First-principles data

Calculations on a neutral native Zr interstitial in Sc2ZrAl5 (I4/mmm, tetragonal) (32-atom cell, from the pure elements) with MS-B86bl (remark: doubtful: it includes the strain energy of another functional's geometry) yield a formation energy of 2.65 eV.
Calculations on a neutral Bi-on-Li antisite in LiSn2BiSe4 (P2/m) (32-atom cell, from the pure elements) with HSE06 (remark: doubtful: it includes the strain energy of another functional's geometry) yield a formation energy of 2.42 eV.
With PET-OMat-S (machine-learned potential), we obtain for a neutral Sb monovacancy (site 3 of 5) in Sb10Se3 (R-3m, rhombohedral) (52-atom cell, Sb-rich) (remark: doubtful: it includes the strain energy of another functional's geometry) a formation energy of 1.36 eV.
Calculations on a neutral Ta vacancy (next to 8 W) in Ta4W3Ru (Pmmm) (32-atom cell, from the pure elements) with r2SCAN yield a formation energy of 5.52 eV.
With r2SCAN, we obtain for a neutral native Ag interstitial in PdAuAg6 (P-6m2, hexagonal) (24-atom cell, from the pure elements) a formation energy of 2.77 eV.
Calculations on a neutral Cu interstitial in TaWSSe3 (P-3m1) (36-atom cell, from the pure elements) with r2SCAN (remark: doubtful: it includes the strain energy of another functional's geometry) yield a formation energy of 0.77 eV.
With HSE06, we obtain for a neutral In antisite on the Pt site (next to 6 In and 2 Pt) in Pt3In4 (R-3m, rhombohedral) (28-atom cell, In-rich) (remark: doubtful: it includes the strain energy of another functional's geometry) a formation energy of -0.46 eV.
With HSE06, we obtain for a neutral Ti interstitial in TiNb2WC2 (Pm) (24-atom cell, from the pure elements) (remark: doubtful: it includes the strain energy of another functional's geometry) a formation energy of 5.23 eV.
Calculations on a neutral Si monovacancy (site 2 of 3) in Ge3Si (P3, trigonal) (72-atom cell, Ge-rich) with AM05 (remark: doubtful: it includes the strain energy of another functional's geometry) yield a formation energy of 2.12 eV.
With r²SCAN+D3(BJ)-ATM, we obtain for a neutral B interstitial in Sr5Cu2O8 (I4/mmm, tetragonal) (45-atom cell, from the pure elements) (remark: doubtful: it includes the strain energy of another functional's geometry) a formation energy of -3.61 eV.
With PBEsol, we obtain for a neutral Hf monovacancy (site 1 of 3) in Hf5ZrRu6 (Cmmm, orthorhombic) (36-atom cell, from the pure elements) a formation energy of 4.23 eV.
Calculations on a neutral N monovacancy (next to 3 Nb and 3 Ti) in TiNbWN3 (P3m1, trigonal) (24-atom cell, from the pure elements) with PET-OMat-S (machine-learned potential) yield a formation energy of 3.66 eV.
Calculations on a neutral native Bi interstitial in Bi5S8 (F-43m, cubic) (26-atom cell, Bi-rich) with r2SCAN yield a formation energy of -1.80 eV.
With rVV10, we obtain for a neutral Sb antisite on the Bi site (site 2 of 4) in Bi4Sb2Se3Te6 (P3m1, trigonal) (45-atom cell, from the pure elements) a formation energy of 0.27 eV.
With PBEsol, we obtain for a neutral B interstitial in Cu6InO8Cl (Fm-3m) (32-atom cell, from the pure elements) a formation energy of -2.80 eV.
Calculations on a neutral Ti antisite on the Si site (site 8 of 8) in Zr2Ti5NiSi8 (Pm, monoclinic) (32-atom cell, from the pure elements) with LDA (remark: doubtful: it includes the strain energy of another functional's geometry) yield a formation energy of 2.45 eV.
Calculations on a neutral Cu vacancy (site 1 of 3) in Cu5Ge (C2/m) (36-atom cell, Cu-rich) with HSE06 (remark: doubtful: it includes the strain energy of another functional's geometry) yield a formation energy of 0.83 eV.
Calculations on a neutral C interstitial in PdNi3In6 (P3m1, trigonal) (30-atom cell, from the pure elements) with HSE06 (remark: doubtful: it includes the strain energy of another functional's geometry) yield a formation energy of 3.80 eV.
With r2SCAN, we obtain for a neutral As antisite on the S site in La8AsTe4S3 (R-3m, rhombohedral) (32-atom cell, from the pure elements) a formation energy of 0.97 eV.
With N12, we obtain for a neutral Zn-on-N antisite in Sc3ZnN (Imma) (30-atom cell, from the pure elements) (remark: doubtful: it includes the strain energy of another functional's geometry) a formation energy of 7.22 eV.
With PET-OMat-S (machine-learned potential), we obtain for a neutral native Sn interstitial in cubic antiperovskite Ba3SnN (40-atom cell, from the pure elements) a formation energy of 0.07 eV.
Calculations on a neutral Si antisite on the Sn site (site 2 of 3) in Sn3Ge2Si3 (Pmm2, orthorhombic) (32-atom cell, from the pure elements) with r2SCAN yield a formation energy of -0.04 eV.
With r²SCAN+D3(BJ)-ATM, we obtain for a neutral Cu antisite on the Cd site (site 1 of 2) in CuCd2InSe4 (Cm, monoclinic) (32-atom cell, from the pure elements) a formation energy of 1.21 eV.
With PBEsol, we obtain for a neutral F vacancy (6-fold site) in Rb2KMnF6 (I4/m) (30-atom cell, from the pure elements) a formation energy of 4.37 eV.